Calculated properties

| crystal | symmetry | system | functional | remark | result | measured |
|---|---|---|---|---|---|---|
| RhMn | Pm-3m | - | PBEsol | not the ground state; doubtful: the cell's symmetry or starting geometry may have kept it from a lower structure | DOS near EF (about ±0.4 eV) 1.170 states/eV per atom; largest local magnetic moment (spin contribution) 3.384 μB | RhMn (tetragonal CuAu (L1_0) type, P4/mmm): ordered moment = 2.3 μB (for Mn, 77 K, neutron diffraction) |
| GaKOSe | Pmm2, #25 | - | LDA | without LO-TO splitting | highest-frequency Γ mode without LO–TO splitting 441 cm^-1 | - |
| ordered Ga1.5Al1.5P2N | P3m1, #156 | - | TM | doubtful: the cell isn't fully relaxed | formation energy from the elements -0.40 eV atom⁻¹ | - |
| Mn-Fe-Pd-Ni compound MnFePd3Ni3 | C2/m, #12 | - | PBEsol+DMFT | - | largest long-lived d-shell local moment in the paramagnetic state 3.828 μB; largest instantaneous d-shell moment m_inst 3.934 μB | - |
| Fe-Co-Pt compound Fe9Co2Pt | P4/mmm, #123 | - | PBEsol | - | shear modulus (VRH average) 96.04 GPa; VRH-averaged elastic modulus E 250.5 GPa; c11 352.8 GPa; c12 95.41 GPa; c13 182.2 GPa; c33 296.6 GPa | - |
| tin lead silicide (Sn2Pb3Si3) | Amm2, #38 | - | PBEsol | - | formation energy from the elements 0.33 eV atom⁻¹ | - |
| strontium tantalum oxide (SrTa2O6) | P-31m, #162 | +2.4% (10-10) biaxial strain, out-of-plane dimension fixed | GLLB-SC | doubtful | electron effective mass m* 2.18 mₑ | - |
| LuInS3 | Cmc21 | - | rev-vdW-DF2 | - | hole effective mass mh* harmonically averaged over directions 0.524 mₑ | - |